When TaSe (R-3m, no. 166) is calculated with r2SCAN+rVV10, the magnetic moment per atom is 0.00 μB per atom. When LiGaPo2 (I-42d) is calculated with r²SCAN, the calculated density is 6.20 g/cm3, the formation energy with respect to competing phases is 5 meV per atom and the cohesive energy E_c is 2.71 eV atom⁻¹. When HfPrSbO6 (P312, no. 149) is calculated with r²SCAN (remark: 4f levels left out), the computed energy gap is 4.10 eV. When U2Co3Al9 (Cmcm) is calculated with r²SCAN, the current spin polarisation (positive for majority spin) is 0.00 %, the minimum plasma frequency over all directions is 0.56 eV, the maximum plasma frequency over all directions is 1.12 eV, the electron mean free path–resistivity product λρ_0 is 82.2 10⁻¹⁶ Ω m², the ρ × λ (best axis) is 55.5 10⁻¹⁶ Ω m² and the ρλ along the worst axis is 209.3 10⁻¹⁶ Ω m². Measurements on ZnS (P63mc) find a density of 4.09 g/cm³ (wurtzite 2H, X-ray density). Measurements on ZnS (phase not stated) find a cohesive energy of 602 kJ/mol, or 3.12 eV per atom (heats of formation). We ran r²SCAN on wurtzite ZnS (P63mc) and found that its calculated density is 4.13 g/cm3, its formation energy with respect to competing phases is -598 meV per atom and its cohesive energy E_c is 3.18 eV atom⁻¹. We ran r²SCAN on the Sc8Sb4Se3 (001) surface (C2/m, no. 12) and found that its surface energy per unit area is 0.50 J m-2. In experiments on Ti (P63/mmc), the cohesive energy is 112.5 kcal/mol (heat of atomization). In experiments on Ti (α, P63/mmc), the density is 4.506 g/cm³. We ran r²SCAN on alpha-Ti (P63/mmc) (no spin) and found that its calculated density is 4.59 g/cm3, its cohesive energy E_c is 4.67 eV atom⁻¹ and its electronic DOS g(E_F) is 0.811 per eV per atom. When a neutral V_{N} center in Hf3ScN4 (Cmmm, no. 65) is calculated with r²SCAN, the vacancy-induced change in total magnetic moment is 0.00 μ_B.